First-principles data

Au2Cu3NiIn2 [Amm2] was studied in MS-PBEl (remark: doubtful: it includes the strain energy of another functional's geometry), where its E_form equals -0.06 eV/atom.
rhombohedral Na4ZnBi2 [R-3m] was studied in PET-MAD-S 1.6+D3(BJ) (machine-learned potential), where its minimum optical phonon frequency ω_min at the Γ point (imaginary modes negative) equals 11.59 1/cm.
tetragonal CoNi3 [I4/mmm] was studied in LDA, where its uniaxial magnetocrystalline anisotropy constant K_u (positive for easy axis) equals 0.459 MJ/m³, its m_L (most magnetic element) equals 0.071 μB, its Poisson's ratio (Voigt–Reuss–Hill average) equals 0.290, its longitudinal acoustic velocity (polycrystalline average) equals 6.633 km/s, its transverse acoustic velocity v_T in polycrystalline form equals 3.609 km/s and its Θ_D (elastic) equals 555.8 K.
orthorhombic MnCoC2 [Amm2] (pressurized to 6 GPa) was studied in r²SCAN, where its compression modulus equals 287 GPa.
Within HSE06, BaLaNSe [Pca21] is found to have an E_form of -1.76 eV/atom.
Within mBJ, TlI-type tin(II) sulfide (+2% equibiaxial strain in (010), other strain components zero) is found to have an electron band mass of 0.27 m₀. Measurements on unstrained SnS (orthorhombic, Pnma) find an electron mass of 0.45 m_e (density-of-states).
Within r²SCAN, Ni3InSnS2 [R-3m] (+1.5% biaxial strain in the (0001) plane, other dimensions held) is found to have a density of electronic states g(E) within roughly 0.2 eV on either side of the Fermi level of 0.462 states/eV per atom, an E_strain of 4.066 meV atom⁻¹ and a mean in-plane stress σ_∥ (positive = tensile) of 2.572 GPa.
Within PBEsol, rhombohedral Mg4Zn3O7 [R-3m] (R-3m ordering, 14% unlike pairs) is found to have an E_form of -2.21 eV/atom.
Within r2SCAN+D3(BJ), tetragonal AgGa6Sn [P4/mmm] is found to have a calculated electronic band gap of 0.00 eV.
V3GaO8 [Cm] (spins ferromagnetic) was studied in SCAN, where its maximum site-projected spin moment equals 0.993 μB.
Si3GeC4 [Amm2] (at 6 GPa) was studied in LDA, where its calculated E_g^dir equals 2.487 eV.
hexagonal SrAgAs [P-6m2] was studied in HSE06 (remark: without LO-TO splitting), where its highest phonon wavenumber at q = 0 (without LO–TO splitting) equals 178 1/cm.